Relaxed structures from a DFT study of these cases:
- a 2-atom In cluster on hydroxylated monoclinic HfO2(-111), with 2.3 terminal OH and 2.3 bridging OH per nm²
- a single In adatom on hydroxylated monoclinic HfO2(-111), with 2.3 terminal OH and 2.3 bridging OH per nm²
- a 3-atom In cluster on hydroxylated monoclinic HfO2(-111), with 2.3 terminal OH and 2.3 bridging OH per nm²
- a 4-atom In cluster on hydroxylated monoclinic HfO2(-111), with 2.3 terminal OH and 2.3 bridging OH per nm²
- a 5-atom In cluster on hydroxylated monoclinic HfO2(-111), with 2.3 terminal OH and 2.3 bridging OH per nm²
- a 6-atom In cluster on hydroxylated monoclinic HfO2(-111), with 2.3 terminal OH and 2.3 bridging OH per nm²

They can include metastable forms and reference structures, such as a clean host or a free molecule. Learned potentials proposed many of the starting structures, and made any amorphous part.

A slab (H12Hf36In5O78, net moment 1 μB), relaxed in r2SCAN+rVV10 with the first 45 atoms held:
131
Lattice="11.8704 0 0 -4.9449 11.0328 0 0 0 29.8" pbc="T T F"
H 5.752 0.768 2.002
H 0.146 4.445 2.002
H 6.412 8.123 2.002
O 6.536 0.736 2.554
O 0.931 4.414 2.554
O 7.197 8.091 2.554
H 7.313 2.318 2.788
H 1.708 5.995 2.788
H -3.897 9.673 2.788
O 7.826 3.063 3.194
O 2.221 6.74 3.194
O -3.384 10.418 3.194
O 10.59 0.437 3.717
O 4.985 4.115 3.717
O -0.62 7.792 3.717
O 4.18 0.523 3.891
O -1.425 4.201 3.891
O 4.84 7.878 3.891
O 1.743 1.993 4.308
Hf 9.5 2.306 4.263
O 8.008 5.67 4.308
Hf 3.895 5.984 4.263
O 2.403 9.348 4.308
Hf -1.71 9.662 4.263
Hf 6.26 0.164 4.484
O 8.253 0.694 4.527
Hf 3.756 2.563 4.467
Hf 0.655 3.842 4.484
O 2.648 4.372 4.527
Hf -1.849 6.241 4.467
Hf 6.92 7.519 4.484
O -2.957 8.05 4.527
Hf 4.416 9.918 4.467
Hf 0.508 0.409 4.787
Hf 6.773 4.087 4.787
Hf 1.168 7.764 4.787
O 5.818 2.115 5.187
O 0.212 5.793 5.187
O 6.478 9.47 5.187
O -0.556 2.245 5.378
O 5.71 5.923 5.378
O 0.105 9.6 5.378
O 8.502 3.201 5.728
O 2.897 6.879 5.728
O -2.708 10.556 5.728
O 3.701 2.768 6.427
O -1.905 6.463 6.443
O 4.365 10.12 6.427
O 6.61 0.147 6.782
O 1.009 3.838 6.791
O 7.285 7.507 6.809
O 0.203 0.291 6.942
O 6.474 3.991 6.945
O 0.862 7.652 6.944
Hf 5.495 1.978 7.287
Hf -0.13 5.67 7.312
Hf 6.163 9.326 7.29
Hf -0.268 2.283 7.542
Hf 0.384 9.633 7.55
O 4.219 0.413 7.602
O -1.387 4.09 7.582
Hf 5.996 5.973 7.59
O 4.883 7.767 7.588
O 9.633 1.678 7.687
Hf 8.514 3.505 7.748
O 4.023 5.363 7.693
Hf 2.918 7.179 7.745
O -1.589 9.031 7.691
Hf -2.7 10.844 7.747
Hf 8.364 0.12 7.96
Hf 2.758 3.795 7.965
Hf -2.832 7.461 8.034
O 1.772 1.788 8.33
O 2.424 9.152 8.333
O 8.03 5.483 8.367
O 7.238 1.961 8.486
O 1.638 5.64 8.525
O -3.98 9.303 8.541
O 4.547 2.998 8.823
O 5.192 10.306 8.839
O -1.073 6.634 8.891
O -0.264 2.596 9.562
O 6.005 6.292 9.636
O 0.369 9.903 9.58
O 8.818 3.525 9.903
O 3.239 7.228 9.925
O -2.383 10.879 9.922
O 8.024 0.004 10.039
O 2.414 3.649 10.048
O -3.16 7.362 10.163
Hf 1.479 1.697 10.477
Hf 7.712 5.356 10.495
Hf 2.129 9.043 10.46
O 5.604 1.385 10.712
Hf 2.019 5.611 10.731
O 0.212 0.136 10.828
Hf 7.601 1.936 10.762
Hf 4.496 3.21 10.78
O 0.017 5.066 10.829
Hf -3.621 9.333 10.799
Hf 5.143 10.602 10.785
Hf -1.099 6.875 10.927
O 0.92 7.452 10.947
O 6.511 3.751 10.965
O 6.279 8.792 10.968
Hf -1.25 3.457 11.062
Hf -0.6 10.864 11.056
Hf 4.966 7.194 11.188
O 4.058 5.199 11.312
O 9.656 1.57 11.393
O -1.514 8.94 11.45
O 3.89 9.1 11.531
O 3.269 1.68 11.555
O 9.494 5.277 11.578
O 0.424 2.634 12.088
O 6.702 6.312 12.098
O 1.139 10.113 12.082
H 1.67 10.931 12.385
H 0.96 3.34 12.522
O 7.288 1.288 12.683
O 1.833 4.851 12.707
O -3.568 9.549 12.846
H 6.939 6.256 13.032
H 2.713 4.815 13.104
H 8.044 1.246 13.276
H -4.347 9.749 13.373
In -1.775 8.525 13.882
In 0.679 6.339 14.032
In -2.163 5.59 14.072
In 3.424 7.696 14.062
In 1.058 9.426 14.515

A slab (H12Hf36In5O78, net moment 1 μB), relaxed in r2SCAN+rVV10 with the first 45 atoms held:
131
Lattice="11.8704 0 0 -4.9449 11.0328 0 0 0 29.8" pbc="T T F"
H 5.752 0.768 2.002
H 0.146 4.445 2.002
H 6.412 8.123 2.002
O 6.536 0.736 2.554
O 0.931 4.414 2.554
O 7.197 8.091 2.554
H 7.313 2.318 2.788
H 1.708 5.995 2.788
H -3.897 9.673 2.788
O 7.826 3.063 3.194
O 2.221 6.74 3.194
O -3.384 10.418 3.194
O 10.59 0.437 3.717
O 4.985 4.115 3.717
O -0.62 7.792 3.717
O 4.18 0.523 3.891
O -1.425 4.201 3.891
O 4.84 7.878 3.891
O 1.743 1.993 4.308
Hf 9.5 2.306 4.263
O 8.008 5.67 4.308
Hf 3.895 5.984 4.263
O 2.403 9.348 4.308
Hf -1.71 9.662 4.263
Hf 6.26 0.164 4.484
O 8.253 0.694 4.527
Hf 3.756 2.563 4.467
Hf 0.655 3.842 4.484
O 2.648 4.372 4.527
Hf -1.849 6.241 4.467
Hf 6.92 7.519 4.484
O -2.957 8.05 4.527
Hf 4.416 9.918 4.467
Hf 0.508 0.409 4.787
Hf 6.773 4.087 4.787
Hf 1.168 7.764 4.787
O 5.818 2.115 5.187
O 0.212 5.793 5.187
O 6.478 9.47 5.187
O -0.556 2.245 5.378
O 5.71 5.923 5.378
O 0.105 9.6 5.378
O 8.502 3.201 5.728
O 2.897 6.879 5.728
O -2.708 10.556 5.728
O 3.698 2.771 6.436
O -1.9 6.455 6.433
O 4.365 10.124 6.43
O 6.609 0.154 6.792
O 1.016 3.829 6.795
O 7.277 7.508 6.796
O 0.204 0.295 6.938
O 6.468 3.98 6.947
O 0.864 7.654 6.947
Hf 5.484 1.984 7.301
Hf -0.11 5.656 7.291
Hf 6.156 9.33 7.29
Hf -0.271 2.28 7.536
O 4.219 0.409 7.611
O -1.381 4.088 7.586
Hf 5.993 5.963 7.585
O 4.884 7.769 7.601
Hf 0.391 9.636 7.574
O 9.625 1.678 7.677
Hf 8.512 3.5 7.739
O 4.02 5.357 7.696
Hf 2.914 7.178 7.748
O -1.585 9.029 7.696
Hf -2.693 10.842 7.751
Hf 8.359 0.116 7.97
Hf 2.766 3.791 7.999
Hf -2.849 7.466 7.99
O 1.761 1.785 8.344
O 8.046 5.476 8.339
O 2.446 9.155 8.333
O 7.231 1.959 8.507
O 1.632 5.641 8.514
O -3.982 9.309 8.526
O 5.21 10.337 8.843
O 4.536 2.969 8.866
O -1.071 6.633 8.852
O -0.288 2.563 9.57
O 6.001 6.248 9.608
O 0.399 9.902 9.596
O 8.827 3.514 9.893
O 3.223 7.221 9.938
O -2.397 10.875 9.934
O 8.034 0.01 10.064
O 2.391 3.662 10.087
O -3.174 7.348 10.097
Hf 1.454 1.68 10.466
Hf 7.731 5.361 10.475
Hf 2.128 9.038 10.479
O 5.629 1.395 10.843
Hf 7.608 1.946 10.752
O 0.017 5.06 10.825
Hf 2.002 5.63 10.758
Hf -1.108 6.862 10.815
Hf -3.603 9.302 10.787
Hf 5.152 10.594 10.793
Hf 4.497 3.215 10.857
O 6.526 3.768 10.949
O 0.895 7.444 10.929
O 6.283 8.785 10.882
O 0.237 0.109 10.963
Hf -1.265 3.477 11.044
Hf 4.989 7.228 11.142
Hf -0.602 10.875 11.114
O 4.069 5.2 11.289
O 9.658 1.575 11.416
O -1.519 8.883 11.361
O 3.22 1.685 11.512
O 3.921 9.088 11.535
O -2.345 5.307 11.553
O 0.408 2.67 12.112
O 6.764 6.337 12.074
O 1.133 9.983 12.085
H 0.96 3.292 12.613
H 7.272 6.907 12.668
H 1.59 10.605 12.669
O 7.426 1.622 12.821
O 1.914 5.395 12.804
O -3.664 8.962 12.827
H 8.3 1.547 13.221
H 1.188 5.775 13.311
H 7.463 9.246 13.365
In 4.158 5.697 13.679
In -1.444 8.893 13.766
In 3.529 0.993 13.959
In 6.062 2.825 14.236
In 3.703 3.406 15.627

A slab (H12Hf36In5O78, net moment 1 μB), relaxed in PBEsol with the first 45 atoms held:
131
Lattice="11.8704 0 0 -4.9449 11.0328 0 0 0 29.8" pbc="T T F"
H 5.752 0.768 2.002
H 0.146 4.445 2.002
H 6.412 8.123 2.002
O 6.536 0.736 2.554
O 0.931 4.414 2.554
O 7.197 8.091 2.554
H 7.313 2.318 2.788
H 1.708 5.995 2.788
H -3.897 9.673 2.788
O 7.826 3.063 3.194
O 2.221 6.74 3.194
O -3.384 10.418 3.194
O 10.59 0.437 3.717
O 4.985 4.115 3.717
O -0.62 7.792 3.717
O 4.18 0.523 3.891
O -1.425 4.201 3.891
O 4.84 7.878 3.891
O 1.743 1.993 4.308
Hf 9.5 2.306 4.263
O 8.008 5.67 4.308
Hf 3.895 5.984 4.263
O 2.403 9.348 4.308
Hf -1.71 9.662 4.263
Hf 6.26 0.164 4.484
O 8.253 0.694 4.527
Hf 3.756 2.563 4.467
Hf 0.655 3.842 4.484
O 2.648 4.372 4.527
Hf -1.849 6.241 4.467
Hf 6.92 7.519 4.484
O -2.957 8.05 4.527
Hf 4.416 9.918 4.467
Hf 0.508 0.409 4.787
Hf 6.773 4.087 4.787
Hf 1.168 7.764 4.787
O 5.818 2.115 5.187
O 0.212 5.793 5.187
O 6.478 9.47 5.187
O -0.556 2.245 5.378
O 5.71 5.923 5.378
O 0.105 9.6 5.378
O 8.502 3.201 5.728
O 2.897 6.879 5.728
O -2.708 10.556 5.728
O 3.697 2.761 6.429
O -1.902 6.457 6.437
O 4.365 10.117 6.43
O 6.606 0.152 6.788
O 1.009 3.835 6.792
O 7.279 7.513 6.806
O 0.209 0.292 6.936
O 6.472 3.981 6.939
O 0.867 7.657 6.941
Hf 5.492 1.972 7.282
Hf -0.123 5.663 7.3
Hf 6.157 9.326 7.287
Hf -0.265 2.281 7.539
O 4.218 0.411 7.615
O -1.383 4.09 7.596
Hf 5.998 5.964 7.582
O 4.885 7.77 7.613
Hf 0.385 9.637 7.575
O 9.628 1.684 7.671
Hf 8.508 3.5 7.744
O 4.016 5.364 7.681
Hf 2.911 7.182 7.744
O -1.592 9.036 7.689
Hf -2.698 10.845 7.754
Hf 8.364 0.128 7.965
Hf 2.76 3.797 7.97
Hf -2.836 7.463 8.011
O 1.762 1.785 8.347
O 8.04 5.477 8.345
O 2.426 9.162 8.334
O 7.231 1.956 8.495
O 1.638 5.644 8.514
O -3.979 9.307 8.541
O 4.547 2.997 8.824
O 5.218 10.356 8.833
O -1.058 6.658 8.867
O -0.284 2.55 9.566
O 5.974 6.192 9.61
O 0.351 9.872 9.61
O 8.805 3.51 9.896
O 3.212 7.231 9.935
O 8.034 0.003 10.04
O 2.401 3.655 10.047
O -2.408 10.884 9.953
O -3.19 7.33 10.109
Hf 1.461 1.69 10.493
Hf 7.707 5.338 10.486
Hf 2.103 9.056 10.463
Hf 2.026 5.607 10.725
O 5.601 1.388 10.768
Hf 7.6 1.934 10.765
Hf 4.493 3.216 10.78
O 0.011 5.072 10.776
O 6.24 8.769 10.835
Hf -3.629 9.294 10.769
Hf 5.148 10.603 10.785
Hf -1.149 6.847 10.877
O 0.235 0.101 10.997
Hf -1.259 3.478 11.036
O 6.511 3.746 11.003
O 0.913 7.444 11.038
Hf -0.619 10.889 11.132
Hf 4.981 7.171 11.155
O 4.037 5.194 11.336
O 9.658 1.583 11.402
O -1.578 8.899 11.399
O 3.25 1.718 11.529
O -2.361 5.29 11.549
O 3.891 9.112 11.543
O 0.419 2.715 12.092
O 6.742 6.341 12.079
O 1.188 10.094 12.077
H 1.712 10.945 12.377
H 0.944 3.468 12.496
H 7.273 7.022 12.556
O 7.338 1.236 12.692
O 1.725 5.054 12.744
O -3.778 8.788 12.802
H 8.168 1.136 13.19
H 2.6 5.031 13.179
H 7.293 9.027 13.308
In 0.732 7.105 13.563
In 3.817 8.156 13.859
In -1.681 8.887 13.869
In 4.196 0.532 14.653
In 1.672 9.862 14.804

A slab (H12Hf36In5O78, net moment 1 μB), relaxed in rev-vdW-DF2 with the first 45 atoms held:
131
Lattice="11.8704 0 0 -4.9449 11.0328 0 0 0 29.8" pbc="T T F"
H 5.752 0.768 2.002
H 0.146 4.445 2.002
H 6.412 8.123 2.002
O 6.536 0.736 2.554
O 0.931 4.414 2.554
O 7.197 8.091 2.554
H 7.313 2.318 2.788
H 1.708 5.995 2.788
H -3.897 9.673 2.788
O 7.826 3.063 3.194
O 2.221 6.74 3.194
O -3.384 10.418 3.194
O 10.59 0.437 3.717
O 4.985 4.115 3.717
O -0.62 7.792 3.717
O 4.18 0.523 3.891
O -1.425 4.201 3.891
O 4.84 7.878 3.891
O 1.743 1.993 4.308
Hf 9.5 2.306 4.263
O 8.008 5.67 4.308
Hf 3.895 5.984 4.263
O 2.403 9.348 4.308
Hf -1.71 9.662 4.263
Hf 6.26 0.164 4.484
O 8.253 0.694 4.527
Hf 3.756 2.563 4.467
Hf 0.655 3.842 4.484
O 2.648 4.372 4.527
Hf -1.849 6.241 4.467
Hf 6.92 7.519 4.484
O -2.957 8.05 4.527
Hf 4.416 9.918 4.467
Hf 0.508 0.409 4.787
Hf 6.773 4.087 4.787
Hf 1.168 7.764 4.787
O 5.818 2.115 5.187
O 0.212 5.793 5.187
O 6.478 9.47 5.187
O -0.556 2.245 5.378
O 5.71 5.923 5.378
O 0.105 9.6 5.378
O 8.502 3.201 5.728
O 2.897 6.879 5.728
O -2.708 10.556 5.728
O 3.691 2.757 6.445
O 4.358 10.114 6.446
O -1.906 6.453 6.454
O 6.609 0.148 6.802
O 1.012 3.833 6.808
O 7.282 7.509 6.821
O 0.205 0.289 6.956
O 6.468 3.977 6.958
O 0.864 7.651 6.96
Hf 5.492 1.974 7.305
Hf -0.122 5.665 7.323
Hf 6.156 9.329 7.309
O 4.218 0.408 7.648
Hf -0.267 2.277 7.567
O -1.384 4.088 7.628
Hf 5.998 5.958 7.611
O 4.884 7.767 7.644
Hf 0.384 9.631 7.596
O 9.626 1.675 7.684
O 4.015 5.354 7.695
O -1.595 9.027 7.698
Hf 8.506 3.491 7.763
Hf 2.91 7.172 7.763
Hf -2.701 10.838 7.771
Hf 8.36 0.117 7.999
Hf 2.756 3.785 8.004
Hf -2.841 7.453 8.042
O 1.764 1.78 8.38
O 8.045 5.47 8.378
O 2.43 9.154 8.366
O 7.227 1.948 8.532
O 1.633 5.637 8.555
O -3.984 9.301 8.577
O 4.551 2.992 8.87
O -1.051 6.658 8.914
O 5.218 10.349 8.878
O -0.292 2.536 9.611
O 0.343 9.844 9.646
O 5.972 6.177 9.655
O 8.809 3.5 9.938
O 3.216 7.218 9.977
O -2.405 10.873 9.986
O 2.398 3.642 10.102
O 3.081 11.023 10.096
O -3.19 7.321 10.161
Hf 1.462 1.677 10.543
Hf 7.715 5.327 10.536
Hf 2.108 9.039 10.51
O 5.596 1.362 10.806
Hf 7.594 1.92 10.842
Hf 4.491 3.201 10.841
O 0.009 5.056 10.832
Hf 2.018 5.595 10.794
Hf -3.628 9.284 10.836
Hf 5.144 10.588 10.844
Hf -1.14 6.848 10.933
O 6.243 8.748 10.885
O 0.23 0.095 11.049
Hf -1.266 3.462 11.099
O 6.508 3.736 11.059
O 0.918 7.435 11.11
Hf 4.979 7.156 11.216
Hf -0.623 10.858 11.179
O 4.037 5.183 11.41
O 9.652 1.567 11.476
O -1.578 8.89 11.477
O 3.243 1.695 11.611
O -2.362 5.281 11.629
O 3.887 9.091 11.621
O 1.168 10.052 12.143
O 0.414 2.688 12.17
O 6.742 6.308 12.153
H 1.677 10.867 12.475
H 0.936 3.416 12.601
H 7.259 6.931 12.703
O 7.311 1.292 12.794
O 1.732 5.094 12.838
O -3.778 8.907 12.895
H 8.123 1.239 13.329
H 2.601 5.045 13.28
H 7.273 9.118 13.379
In 0.717 7.136 13.747
In 3.922 8.128 14.021
In -1.71 8.984 14.071
In 4.361 0.707 14.794
In 1.809 9.882 15.07

A slab (H12Hf36In5O78, net moment 1 μB), relaxed in PBEsol with the first 45 atoms held:
131
Lattice="11.8704 0 0 -4.9449 11.0328 0 0 0 29.8" pbc="T T F"
H 5.752 0.768 2.002
H 0.146 4.445 2.002
H 6.412 8.123 2.002
O 6.536 0.736 2.554
O 0.931 4.414 2.554
O 7.197 8.091 2.554
H 7.313 2.318 2.788
H 1.708 5.995 2.788
H -3.897 9.673 2.788
O 7.826 3.063 3.194
O 2.221 6.74 3.194
O -3.384 10.418 3.194
O 10.59 0.437 3.717
O 4.985 4.115 3.717
O -0.62 7.792 3.717
O 4.18 0.523 3.891
O -1.425 4.201 3.891
O 4.84 7.878 3.891
O 1.743 1.993 4.308
Hf 9.5 2.306 4.263
O 8.008 5.67 4.308
Hf 3.895 5.984 4.263
O 2.403 9.348 4.308
Hf -1.71 9.662 4.263
Hf 6.26 0.164 4.484
O 8.253 0.694 4.527
Hf 3.756 2.563 4.467
Hf 0.655 3.842 4.484
O 2.648 4.372 4.527
Hf -1.849 6.241 4.467
Hf 6.92 7.519 4.484
O -2.957 8.05 4.527
Hf 4.416 9.918 4.467
Hf 0.508 0.409 4.787
Hf 6.773 4.087 4.787
Hf 1.168 7.764 4.787
O 5.818 2.115 5.187
O 0.212 5.793 5.187
O 6.478 9.47 5.187
O -0.556 2.245 5.378
O 5.71 5.923 5.378
O 0.105 9.6 5.378
O 8.502 3.201 5.728
O 2.897 6.879 5.728
O -2.708 10.556 5.728
O 3.698 2.772 6.435
O -1.9 6.457 6.432
O 4.366 10.126 6.43
O 6.608 0.155 6.793
O 1.015 3.831 6.795
O 7.277 7.511 6.796
O 0.207 0.295 6.935
O 6.472 3.98 6.943
O 0.868 7.655 6.944
Hf 5.481 1.98 7.294
Hf -0.111 5.652 7.284
Hf 6.154 9.326 7.284
Hf -0.268 2.282 7.533
O 4.216 0.409 7.607
O -1.384 4.088 7.582
Hf 5.995 5.966 7.581
O 4.881 7.769 7.597
Hf 0.394 9.639 7.575
O 9.626 1.682 7.678
Hf 8.508 3.5 7.738
O 4.02 5.362 7.696
Hf 2.907 7.177 7.748
O -1.586 9.032 7.697
Hf -2.697 10.842 7.75
Hf 8.361 0.12 7.972
Hf 2.768 3.797 8.002
Hf -2.848 7.47 7.993
O 1.754 1.787 8.346
O 8.041 5.477 8.342
O 2.443 9.157 8.337
O 7.232 1.957 8.507
O 1.63 5.639 8.513
O -3.982 9.308 8.527
O -1.07 6.635 8.846
O 5.213 10.342 8.837
O 4.539 2.973 8.858
O -0.295 2.562 9.568
O 5.996 6.248 9.601
O 0.394 9.9 9.596
O 8.82 3.515 9.893
O 3.214 7.22 9.939
O -2.406 10.878 9.932
O 8.04 0.008 10.062
O 2.392 3.661 10.084
O -3.174 7.348 10.093
Hf 1.447 1.679 10.467
Hf 7.724 5.363 10.479
Hf 2.118 9.038 10.485
Hf 7.608 1.947 10.741
O 5.626 1.398 10.824
O 0.015 5.063 10.818
Hf 2.006 5.629 10.758
Hf -1.112 6.859 10.809
Hf -3.599 9.306 10.781
Hf 5.148 10.588 10.787
Hf 4.495 3.206 10.851
O 6.278 8.79 10.866
O 0.235 0.106 10.989
Hf -1.266 3.478 11.042
O 6.53 3.767 10.979
O 0.896 7.441 10.957
Hf 4.989 7.227 11.13
Hf -0.606 10.875 11.117
O 4.075 5.2 11.275
O 9.65 1.581 11.425
O -1.524 8.885 11.352
O 3.219 1.687 11.502
O -2.343 5.309 11.543
O 3.924 9.081 11.532
O 0.416 2.694 12.106
O 6.77 6.376 12.071
O 1.14 10.014 12.083
H 0.975 3.38 12.541
H 7.304 7.061 12.543
H 1.614 10.712 12.593
O 7.404 1.491 12.794
O 1.904 5.302 12.794
O -3.702 8.822 12.805
H 8.3 1.438 13.177
H 1.183 5.71 13.305
H 7.434 9.156 13.345
In 4.185 5.634 13.669
In -1.467 8.902 13.781
In 3.482 0.971 13.961
In 6.029 2.691 14.209
In 3.768 3.366 15.694

A slab (H12Hf36In5O78, net moment 1 μB), relaxed in rev-vdW-DF2 with the first 45 atoms held:
131
Lattice="11.8704 0 0 -4.9449 11.0328 0 0 0 29.8" pbc="T T F"
H 5.752 0.768 2.002
H 0.146 4.445 2.002
H 6.412 8.123 2.002
O 6.536 0.736 2.554
O 0.931 4.414 2.554
O 7.197 8.091 2.554
H 7.313 2.318 2.788
H 1.708 5.995 2.788
H -3.897 9.673 2.788
O 7.826 3.063 3.194
O 2.221 6.74 3.194
O -3.384 10.418 3.194
O 10.59 0.437 3.717
O 4.985 4.115 3.717
O -0.62 7.792 3.717
O 4.18 0.523 3.891
O -1.425 4.201 3.891
O 4.84 7.878 3.891
O 1.743 1.993 4.308
Hf 9.5 2.306 4.263
O 8.008 5.67 4.308
Hf 3.895 5.984 4.263
O 2.403 9.348 4.308
Hf -1.71 9.662 4.263
Hf 6.26 0.164 4.484
O 8.253 0.694 4.527
Hf 3.756 2.563 4.467
Hf 0.655 3.842 4.484
O 2.648 4.372 4.527
Hf -1.849 6.241 4.467
Hf 6.92 7.519 4.484
O -2.957 8.05 4.527
Hf 4.416 9.918 4.467
Hf 0.508 0.409 4.787
Hf 6.773 4.087 4.787
Hf 1.168 7.764 4.787
O 5.818 2.115 5.187
O 0.212 5.793 5.187
O 6.478 9.47 5.187
O -0.556 2.245 5.378
O 5.71 5.923 5.378
O 0.105 9.6 5.378
O 8.502 3.201 5.728
O 2.897 6.879 5.728
O -2.708 10.556 5.728
O -1.906 6.452 6.447
O 4.359 10.121 6.445
O 3.693 2.768 6.451
O 6.612 0.152 6.808
O 1.019 3.828 6.81
O 7.279 7.507 6.813
O 0.204 0.291 6.954
O 6.468 3.975 6.962
O 0.864 7.651 6.962
Hf 5.484 1.981 7.315
Hf -0.111 5.655 7.306
Hf 6.155 9.328 7.306
O 4.216 0.407 7.638
Hf -0.269 2.277 7.562
O -1.385 4.085 7.614
Hf 5.995 5.96 7.611
O 4.881 7.766 7.632
Hf 0.392 9.634 7.603
O 9.623 1.672 7.691
O 4.018 5.352 7.709
O -1.588 9.023 7.71
Hf 8.506 3.49 7.76
Hf 2.906 7.17 7.768
Hf -2.699 10.835 7.77
Hf 8.357 0.11 8.005
Hf 2.763 3.786 8.031
Hf -2.852 7.459 8.024
O 1.759 1.781 8.38
O 8.045 5.469 8.376
O 2.444 9.15 8.369
O 7.225 1.95 8.546
O 1.626 5.633 8.552
O -3.986 9.302 8.565
O 4.545 2.97 8.9
O -1.065 6.634 8.885
O 5.217 10.337 8.879
O -0.301 2.542 9.613
O 5.988 6.22 9.647
O 0.383 9.882 9.64
O 8.821 3.502 9.938
O 3.217 7.21 9.979
O -2.398 10.868 9.978
O 2.392 3.651 10.132
O -3.18 7.333 10.144
O 3.088 11.03 10.111
Hf 1.453 1.67 10.518
Hf 7.725 5.347 10.53
Hf 2.119 9.03 10.534
Hf 7.604 1.931 10.821
Hf 2.003 5.618 10.825
Hf 5.15 10.578 10.843
O 5.62 1.38 10.885
Hf 4.493 3.201 10.899
O 0.013 5.044 10.857
Hf -1.113 6.847 10.861
O 6.28 8.767 10.912
Hf -3.6 9.291 10.851
O 0.237 0.098 11.047
O 6.526 3.755 11.05
O 0.893 7.433 11.016
Hf -1.269 3.46 11.106
Hf 4.982 7.212 11.192
Hf -0.61 10.857 11.183
O 4.067 5.189 11.365
O -1.524 8.866 11.429
O 9.655 1.562 11.49
O 3.216 1.68 11.589
O -2.348 5.294 11.623
O 3.918 9.072 11.605
O 6.762 6.339 12.146
O 0.419 2.672 12.179
O 1.142 9.989 12.156
H 0.974 3.333 12.65
H 7.289 6.978 12.675
H 1.623 10.668 12.682
O 7.4 1.5 12.881
O 1.886 5.332 12.877
O -3.695 8.901 12.897
H 8.287 1.418 13.276
H 1.145 5.719 13.376
H 7.428 9.219 13.431
In 4.179 5.716 13.811
In -1.425 8.864 13.909
In 3.572 0.992 14.09
In 6.184 2.891 14.424
In 3.711 3.379 15.849

A slab (H12Hf36In6O78), relaxed in r2SCAN+rVV10 with the first 45 atoms held:
132
Lattice="11.8704 0 0 -4.9449 11.0328 0 0 0 29.8" pbc="T T F"
H 5.752 0.768 2.002
H 0.146 4.445 2.002
H 6.412 8.123 2.002
O 6.536 0.736 2.554
O 0.931 4.414 2.554
O 7.197 8.091 2.554
H 7.313 2.318 2.788
H 1.708 5.995 2.788
H -3.897 9.673 2.788
O 7.826 3.063 3.194
O 2.221 6.74 3.194
O -3.384 10.418 3.194
O 10.59 0.437 3.717
O 4.985 4.115 3.717
O -0.62 7.792 3.717
O 4.18 0.523 3.891
O -1.425 4.201 3.891
O 4.84 7.878 3.891
O 1.743 1.993 4.308
Hf 9.5 2.306 4.263
O 8.008 5.67 4.308
Hf 3.895 5.984 4.263
O 2.403 9.348 4.308
Hf -1.71 9.662 4.263
Hf 6.26 0.164 4.484
O 8.253 0.694 4.527
Hf 3.756 2.563 4.467
Hf 0.655 3.842 4.484
O 2.648 4.372 4.527
Hf -1.849 6.241 4.467
Hf 6.92 7.519 4.484
O -2.957 8.05 4.527
Hf 4.416 9.918 4.467
Hf 0.508 0.409 4.787
Hf 6.773 4.087 4.787
Hf 1.168 7.764 4.787
O 5.818 2.115 5.187
O 0.212 5.793 5.187
O 6.478 9.47 5.187
O -0.556 2.245 5.378
O 5.71 5.923 5.378
O 0.105 9.6 5.378
O 8.502 3.201 5.728
O 2.897 6.879 5.728
O -2.708 10.556 5.728
O 3.707 2.773 6.431
O -1.903 6.446 6.427
O 4.359 10.132 6.441
O 6.622 0.154 6.801
O 1.007 3.823 6.783
O 7.27 7.514 6.794
O 0.204 0.297 6.943
O 6.468 3.971 6.947
O 0.866 7.662 6.943
Hf 5.502 1.978 7.292
Hf -0.107 5.655 7.288
Hf 6.136 9.345 7.307
Hf -0.276 2.279 7.545
O 4.222 0.416 7.579
O -1.384 4.09 7.605
Hf 5.995 5.962 7.566
O 4.881 7.767 7.604
Hf 0.388 9.649 7.566
O 9.621 1.679 7.685
Hf 8.51 3.489 7.748
O 4.027 5.354 7.689
O -1.584 9.041 7.693
Hf -2.687 10.857 7.742
Hf 2.911 7.172 7.752
Hf 8.372 0.112 8.024
Hf 2.758 3.795 7.973
Hf -2.848 7.466 7.964
O 1.766 1.797 8.335
O 8.039 5.468 8.332
O 2.418 9.156 8.354
O 7.229 1.95 8.535
O 1.635 5.631 8.487
O -3.968 9.315 8.52
O -1.058 6.676 8.823
O 4.538 2.956 8.854
O 5.2 10.331 8.877
O -0.282 2.55 9.574
O 5.998 6.243 9.595
O 0.397 9.986 9.608
O 8.813 3.525 9.921
O 3.202 7.199 9.918
O -2.369 10.904 9.917
O 8.035 0.004 10.136
O 2.415 3.67 10.058
O -3.185 7.325 10.052
Hf 1.468 1.697 10.462
Hf 7.734 5.364 10.479
Hf 2.099 9.033 10.468
O -0.002 5.061 10.706
Hf -3.6 9.286 10.715
Hf 7.598 1.958 10.816
Hf 4.487 3.236 10.806
Hf 1.997 5.607 10.79
Hf -1.109 6.881 10.78
O 6.279 8.746 10.823
O 6.495 3.793 10.916
Hf 5.176 10.564 10.898
O 0.281 0.094 10.959
O 5.619 1.417 10.955
Hf -1.261 3.505 11.043
O 0.897 7.435 10.966
Hf 4.991 7.152 11.116
Hf -0.63 10.855 11.144
O -1.547 8.894 11.326
O 9.7 1.581 11.4
O 4.064 5.229 11.372
O 3.226 1.713 11.548
O 3.881 8.996 11.51
O -2.332 5.351 11.554
O 0.438 2.736 12.108
O 6.75 6.352 12.11
O 1.082 9.991 12.097
H 0.971 3.521 12.446
H 7.318 7.103 12.425
O 1.679 5.002 12.702
O -3.751 8.57 12.695
O 7.658 1.917 12.876
H 1.13 9.626 12.989
H -2.865 8.509 13.074
H 2.401 5.029 13.337
H 6.85 1.936 13.399
In 9.462 0.813 13.861
In 3.896 8.975 13.945
In 2.537 0.337 14.081
In 6.855 9.684 14.351
In 0.184 1.895 14.614
In 5.715 6.71 14.7
